First-principles data

We ran r2SCAN on a Ni3S2(10-14) slab (space group #155) (non-spin-polarized) and found that its E_vac − EF is 5.17 eV.
When a Fe7Co(12-38) slab (space group #166) is calculated with r2SCAN, the E_vac − EF is 4.14 eV.